DFT results

PdNiF6 (R-3), platinum substituting for nickel (PtNi), 1-in-4 replacement
functional: SCAN+rVV10
remark: doubtful: it includes the strain energy of another functional's geometry
substitution energy E_sub: 3.44 eV

ordered Mg0.5Zn0.5SiP2 (I-4), arsenic substituting for phosphorus (AsP), 1-in-16 replacement
functional: DFT-PBEsol
substitution energy E_sub: 0.31 eV